LDA run on InGa3Sb2As2 in Pm, monoclinic (remark: doubtful: it includes the strain energy of another functional's geometry) finished: mixing energy relative to InGa3Sb4 and InGa3As4 in the Pm structure = 25.11 meV/atom